monoclinic Ge3Si [C2/m], neutral Si vacancy (VSi), +1% biaxial strain in the (11-20) plane, 32-atom supercell by LDA → average outward relaxation of the first-neighbor shell around the defect -0.165 Å, displacement d_max of the most displaced host atom 0.450 Å
rhombohedral InAu3O2(0001) surface [R-3m], 10.1 Å thick by SevenNet-l3i5 (machine-learned potential) → surface energy σ 0.1 J m-2
SnSi3Ge4 [P3m1], neutral Ge vacancy (next to 1 Ge and 3 Sn), 32-atom cell, from the pure elements by GGA-PBE (remark: doubtful: it includes the strain energy of another functional's geometry) → formation energy 0.3 eV
B1 hafnium nitride(001) surface, 13.5 Å thick by BLYP (remark: doubtful: it includes the strain energy of another functional's geometry) → surface energy σ 1.1 J m-2